Computed values

[BLYP] Na2Al2SiGe (P4mm, No. 99): density of states N(E) averaged over approximately EF ± 0.4 eV = 0.139 states/eV per atom
[r²SCAN] MoVS4 (P-3m1): density of states N(E) averaged over approximately EF ± 0.4 eV = 0.143 states/eV per atom, DOS spin polarization near EF = -34.16 %, largest on-site spin moment = 0.971 Bohr magnetons
[GGA-PBEsol] FeSb3 (Im-3), Bi substituting for Sb, 1 in 24: density of states N(E) averaged over approximately EF ± 0.4 eV = 0.751 states/eV per atom, DOS spin polarization near EF = -64.80 %, net magnetic moment of the simulation cell (spin only) = 7.716 Bohr magnetons, largest on-site spin moment = 1.004 Bohr magnetons
[LAK] tantalum niobium molybdenum arsenide TaNbMo2As8 (P1, No. 1): density of states N(E) averaged over approximately EF ± 0.4 eV = 0.391 states/eV per atom
[r²SCAN] NbWSe4 (P-6m2), neutral Se vacancy (next to 3 Nb), 24-atom cell: density of states N(E) averaged over approximately EF ± 0.4 eV = 0.217 states/eV per atom
[r²SCAN] AlB2-type TiB2 (P6/mmm), Sc substituting for Ti, 1 in 8: density of states N(E) averaged over approximately EF ± 0.4 eV = 0.122 states/eV per atom
[GGA-PBEsol] lanthanum aluminum carbide La3AlC (Pm-3m, No. 221): density of states N(E) averaged over approximately EF ± 0.4 eV = 0.785 states/eV per atom
[LDA] iridium platinum nickel silicide Ir2PtNiSi4 (Pm, No. 6), Ru replacing Ir (Ru(Ir)) (next to 2 Ir, 2 Ni and 6 Si), substituted fraction x = 1/8: density of states N(E) averaged over approximately EF ± 0.4 eV = 0.255 states/eV per atom
[TPSS] Ba2Ti2S5O (I4/mmm, No. 139): density of states N(E) averaged over approximately EF ± 0.4 eV = 0.238 states/eV per atom
[GGA-PBEsol] cobalt nickel silicide Co3NiSi8 (P-1, No. 2): density of states N(E) averaged over approximately EF ± 0.4 eV = 0.262 states/eV per atom
[GGA-PBE] zirconium osmium phosphide ZrOsP (P-62m, No. 189), Ta replacing Zr (Ta(Zr)), 16.7% Ta doping: density of states N(E) averaged over approximately EF ± 0.4 eV = 0.439 states/eV per atom
[GGA-PBE] Li4Na2HgPb (P4/mmm), neutral Na-on-Pb antisite, 32-atom cell: density of states N(E) averaged over approximately EF ± 0.4 eV = 0.378 states/eV per atom
[LDA] ZrTiNbN3 (Imm2): density of states N(E) averaged over approximately EF ± 0.4 eV = 0.407 states/eV per atom
[GGA-PBE] copper hydride Cu2H (C2/m, No. 12), neutral interstitial B atom (B(i)), supercell of 36 atoms: density of states N(E) averaged over approximately EF ± 0.4 eV = 0.175 states/eV per atom
[LDA] GaAl5PAs5 (P3m1, No. 156), neutral Al-site vacancy (V(Al)) (site 5 of 5), supercell of 36 atoms: density of states N(E) averaged over approximately EF ± 0.4 eV = 0.360 states/eV per atom
[r²SCAN+SOC] Ti2AgIn (P4mm), neutral Ag vacancy, 32-atom cell: density of states N(E) averaged over approximately EF ± 0.4 eV = 0.856 states/eV per atom